Task: estimate the DFT-LDA result for K3NaH2O2Cl2 [Pm] (remark: doubtful: it includes the strain energy of another functional's geometry).
Answer: formation energy per atom -1.7 eV per atom